Calculated properties

According to r²SCAN, trigonal CoAuCuBi3 (P-3m1, #164) (under 6 GPa pressure) has a volume of 20.6 Å³ per atom.